Simulation summary

r²SCAN+D3(BJ) predicts that Au5HCl4 (space group I4/mmm) has a ΔH_f of -0.03 eV atom⁻¹.